Simulation summary

Task: estimate the r2SCAN result for NbMoCu6 in P-6m2, no. 187.
Answer: lattice parameter a 5.378 Å, c-axis length 4.143 Å, ρ 9.122 g/cm3, average nearest-neighbor distance ⟨dNN⟩ 2.573 Å, minimum first-shell distance around Nb 2.636 Å and maximum first-shell bond length around niobium 2.689 Å